a-InGaZnO4 obtained at a quenching rate of 3 K ps⁻¹, O atom (bonded to 1 In, 1 Ga and 1 Zn at 1.86 to 2.08 Å), non-defective cell, melt-quench realization 3
functional: r²SCAN with semicore states
remark: such values missed their lab check; a learned potential made the glass
nuclear quadrupole coupling constant C_Q of ¹⁷O: 4.39 MHz

H-terminated Si(100)-(2×1) (one H per dimer atom), band of the symmetric C-H stretch of CH3 bonded to C (one mode per cell) at the reacting site after the step Si-H* + Hf(NEtMe)4 → Si-NEtMe* + HfH(NEtMe)3, 1.2 nm² surface cell
functional: r²SCAN+rVV10
remark: not checked against measurements; this method's intensities are noisy on Si and Ge, and weak ones by twofold or more; the product may have lower forms
IR intensity per cell with the field normal to the surface: 7.5 km/mol

amorphous indium gallium zinc oxide with an atomic ratio of In:Ga:Zn = 3:1:2, Ga atom (bonded to 4 O; 2.77 Å from the defect) at an O vacancy holding two H (charge 0; as two H on metals; the missing O was bonded to 2 In and 1 Ga; nearest metals In at 1.8 Å, Ga at 2.1 Å, In at 2.4 Å, Ga at 3.1 Å and Zn at 3.4 Å)
functional: LAK on r²SCAN geometries
remark: such values missed their lab check; a learned potential made the glass; includes a lasting rearrangement of the glass
gallium-71 quadrupolar coupling C_Q: 19.0 MHz

a (100) superlattice of rutile TiO2 and SiO2, 1 and 3 cation planes in turn, stress-free, space group P2/m
functional: HSE06 on r²SCAN+rVV10 geometries
remark: not checked against measurements
calculated bandgap energy: 2.82 eV

reaction Ir(MeCp)* + O* → Ir* + cyclo[C(CH3)(O)CHCHCHCH]* on Ir(211)
functional: optB88-vdW//rev-vdW-DF2
remark: this method puts whole depositions too far uphill
reaction energy relative to isolated adsorbed species, without coadsorbate interactions: 0.90 eV

V_O+2H complex in a-InGaZnO (In:Ga:Zn = 1:3:2)
functional: HISS
remark: a learned potential made the glass; not checked against measurements
transition energy E(+2/0), standard deviation over sites: 0.25 eV
standard deviation of the (+2/0) charge transition level over sites, after any downhill hop in each charge state: 0.36 eV

OH-terminated amorphous HfO2 (6.7 OH nm⁻²), reaction O-[C6H11]* + MoCl5 → O-MoCl4* + [C6H11]Cl at a full inhibitor layer of 3-hexyne (bound by hexyne + H* → C6H11*; 2.5 per nm²), 10 Pa gas pressure, 1.19 nm² cell
functional: transition-state theory on r²SCAN+rVV10
remark: not checked against measurements; an unconfirmed saddle; one patch of a glass that a learned potential made; the adsorbed precursor is ionized, so this holds only at about one per cell; with estimated vibrations
log10 of the attempt frequency for reaction from the adsorbed state in s⁻¹ at 400 °C: 11.8
log10 of the rate constant from the adsorbed state in s⁻¹ at 400 °C: -0.5

amorphous Ta2O5 with a surface OH concentration of 4.7 per nm², reaction O-Hf(NEtMe)3* + H2O → O-Hf(NEtMe)2(OH)* + HNEtMe (co-reactant's ligand exchange; following O-H* + Hf(NEtMe)4 → O-Hf(NEtMe)3* + HNEtMe; the grafted Hf is bonded to one O and one OH of the surface), 1.27 nm² supercell
functional: transition-state theory on RPBE//r²SCAN+rVV10
remark: r2SCAN+rVV10 missed its lab check on barriers; a barrierless path may exist; a higher saddle may lie on the way; one patch of a glass that a learned potential made
log10 of the rate constant in s⁻¹ from the adsorbed state at 300 °C: 7.9
log10 of the rate constant in s⁻¹ from the adsorbed state at 400 °C: 8.5

a-In-Ga-Zn-O (In:Ga:Zn = 5:1:6) containing an Cl_i defect, charge -1, as a chloride ion, with Cl bonded to Zn at 2.32 Å, Zn at 2.38 Å, In at 2.97 Å
functional: DFT-r2SCAN
remark: a learned potential made the glass
highest local vibrational mode frequency of the defect (harmonic, frozen host): 284 cm^-1
net Bader charge of that chlorine atom: -0.68 e

Σ59 (553)[1-10] symmetric tilt grain boundary in diamond-cubic Ge
functional: DFT-r2SCAN
remark: may depend on the cell's size
nearest-neighbour Ge–Ge distance: 2.37 Å

Mg-substituted anatase TiO2 with 1 Mg on the Ti sublattice and 1 vacancy on the O sublattice per 12 f.u., minimum-energy configuration among those examined, symmetry P1, at zero applied stress, ideal anatase axes ordered a ≤ b
functional: PBEsol on r²SCAN+rVV10 geometries
remark: not checked against measurements
mean Born effective charge Z*aa of Ti: 6.28 e
average Born dynamical charge of Ti along b: 5.71 e
mean Z*cc(Ti): 5.47 e
mean Born effective charge Z*aa of Mg: 2.41 e
average Born dynamical charge of Mg along b: 2.04 e
mean Z*cc(Mg): 2.37 e

the reaction Ru(EtCp)(dmpd)* → Ru(cyclo[C(CHCH3)CHCHCHCH])(dmpd)* + H* on Ru(0001) precovered with 7.5 O per nm², 1.59 nm² cell, dmpd: 2,4-dimethylpentadienyl
functional: harmonic transition-state theory on rev-vdW-DF2
remark: this method missed its lab check on clean surfaces' barriers; the barrier may be too high, as the path starts above the reactants' lowest state; may be too fast, as any rise to the separated fragments isn't counted
log10 of the forward rate constant in s⁻¹ at 200 °C: 5.4
log10 of the forward rate constant in s⁻¹ at 300 °C: 6.7
log10 of the forward rate constant in s⁻¹ at 400 °C: 7.7

bare Cu(111) versus methylated amorphous SiO2 (a model of SiOCH), with 2.8 Si-CH3 and 1.4 OH per nm², initial uptake of bis(ethylcyclopentadienyl)ruthenium after the inhibitor (dimethylamino)dimethyl(3,3,3-trifluoropropyl)silane (100 Pa; a layer with a one-molecule gap in each cell wherever it stays, which leaves SiOCH with none), precursor at 10 Pa
functional: transition-state theory on r²SCAN+rVV10 (no better than guessing on published processes)
remark: this method missed its lab check on sticking probabilities; first steps on ideal surfaces, not a film's selectivity; one patch of a glass that a learned potential made; the slab may have a lower form; this approach missed its lab check on selectivity; uptake on Cu(111) may be too high; uptake on SiOCH may be too high
log10[uptake rate on Cu(111) / uptake rate on SiOCH] at 250 °C: 15.8
log10[uptake rate on Cu(111) / uptake rate on SiOCH] at 350 °C: 12.6

Si(110) with an overlayer of SiO2 (model 2), O atom (bonded to 2 Si at 1.61 to 1.62 Å with an angle of 122°; 3.3 Å from the defect's centre; 0.5 Å into the amorphous SiO2 from the interface) at a Si dangling bond (backed by three Si, a centre of the Pb family) (charge 0; spin moment 1 μB; 2.2 Å into the Si from the interface) in a stack
functional: DFT-HSE06
remark: one small model of the interface
IAO partial charge on O in the ground state: -0.90 e

clean W(110) surface versus an a-SiO2 surface with 4.1 OH groups per nm², initial uptake of Hf(NO3)4 with no inhibitor, at 10 Pa precursor
functional: transition-state theory on optB88-vdW//r²SCAN+rVV10 (no better than guessing on published processes)
remark: r2SCAN+rVV10 missed its lab check on sticking probabilities; first steps on ideal surfaces, not a film's selectivity; one patch of a glass that a learned potential made; the slab has a lower form; this approach missed its lab check on selectivity; uptake on W(110) may be too high
log10[uptake rate on W(110) / uptake rate on SiO2] at 250 °C: 2.4
log10[uptake rate on W(110) / uptake rate on SiO2] at 350 °C: 3.0

Rh self-diffusion along the coincidence interface of Rh(111) with O-terminated α-quartz SiO2(0001), matched at 13:4 surface cells, rotated by 13.9°, SiO2 strained by -1.5% and -1.5%
functional: DFT-PBEsol
remark: the same calculation in r2SCAN missed its lab check; an idealized interface
Q ∥ [-101] (incl. any defect formation): 2.43 eV
Q ∥ [1-21] (incl. any defect formation): 2.43 eV

gas-phase dissociative ionization e⁻ + AlMe2(CH2Ph) → AlMe(CH2Ph) + CH3⁺ + 2 e⁻
functional: B2GP-PLYP-D3(BJ)//ωB97X-D3(BJ)
remark: not checked against measurements
thermochemical threshold Eth(0 K): 13.23 eV

Mo (molybdenum) (space group Im-3m), cadmium on the molybdenum sublattice at the γus configuration for (110) slip by 1/2[1-11]
functional: DFT-r2SCAN
Bader charge on Cd at the site closest to the fault plane: -0.27 e
shortest interatomic distance from Cd at the site adjacent to the fault plane (closest site): 2.792 Å
Bader charge of Cd far from the fault: -0.25 e
nearest-neighbor distance of Cd far from the fault: 2.801 Å
relaxation volume at a bulk-like site far from the fault plane: 3.0 Å3

wurtzite gallium mononitride (space group P63mc), Ge_{Ga}-V_{N} complex, lowest-energy configuration for each charge state
functional: DFT-r2SCAN
remark: the pair may not be bound; not checked against measurements
lowest principal value of the defect elastic dipole, q = +2, Fermi energy at the valence-band maximum (expansion positive): -1.0 eV
P2 (principal elastic dipole components ordered P1 ≤ P2 ≤ P3, positive = expansive), q = +2, EF = E_VBM: 3.2 eV
largest principal value of the elastic dipole tensor in charge state +2 with the Fermi level at the VBM (positive for lattice expansion): 4.3 eV

clean Cu(111), reaction HfCp(NMe2)3 → C11H22HfN3* + H* (by C-H scission; HfCp(NMe2)3 = (cyclopentadienyl)tris(dimethylamido)hafnium) at a full inhibitor layer of 1,3-dimethylimidazol-2-ylidene (bound by IMe → C5H7N2* + ½ H2; 3.4 per nm²), surface cell area 1.48 nm²
functional: optB88-vdW//r²SCAN+rVV10
remark: not checked against measurements; a product has no bond to the surface, and might desorb; the inhibitors move aside, over an unknown barrier
reaction energy before product desorption, relative to the separated reactants: 0.48 eV

polar orthorhombic (Pca21) HfO2 with Ce on 6.25% of the cation sites, (111) film at +2% biaxial strain, one quasi-random Hf30Ce2O64 cell, single domain, axis 1 the long one and 3 along the polarization as counted from fluorite
functional: DFT-PBEsol
remark: not checked against measurements
d33,f (clamped film, out-of-plane): -1.30 pm/V

CH2NH2* → CH2* + NH2* on Si-terminated RhSi(011) (MnP type, lattice parameters b < a < c)
functional: rev-vdW-DF2
C-N bond length in the transition state (breaking bond): 2.14 Å
ν‡ (magnitude of the imaginary frequency, fixed slab): 401 cm^-1
net Bader charge of the adsorbate at the transition state: -0.60 e
ΔE_ZPE‡ for the forward reaction: -0.11 eV

HfF4(100) with an extra HfF4 formula unit, ligand transfer F* + AlCl(CH3)2 → CH3* + AlFCl(CH3), which hands CH3 to the added Hf atom (originally bonded to 6 F), 1.52 nm² supercell
functional: rev-vdW-DF2//r²SCAN+rVV10
remark: not checked against measurements
ΔE_ads before reaction (negative if bound): -1.50 eV
overall reaction energy, separated reactants to separated products: 0.38 eV
energy of the adsorbed product state with respect to the separated reactants: -0.91 eV
E_des of the gaseous product: 1.30 eV

Ge-doped tetragonal ZrO2 (P42/nmc) with 6.25% of the cation sites substituted, in-plane lattice fixed to the polar phase's (111) plane at -3% biaxial strain, most stable orientation of this phase, one Zr30Ge2O64 special quasirandom structure
functional: r²SCAN+rVV10
remark: this method missed its lab check; the tetragonal cell is distorted, and is tetragonal only on average
energy relative to the antipolar Pbca film: -58.7 meV per formula unit